DFT results

Within PET-OMat-S+D3(BJ) (machine-learned potential), a neutral missing Ga atom (VGa) (site 2 of 7) in Ga7P4As2Sb in No. 8 (42-atom cell, from the pure elements) is found to have a defect formation energy of 3.52 eV.

Within AM05, a neutral Zr-on-Hf antisite defect (ZrHf) (site 1 of 2) in Al4Hf2ZrC6 in No. 160 (52-atom cell, from the pure elements) (remark: doubtful: it includes the strain energy of another functional's geometry) is found to have a defect formation energy of 0.16 eV.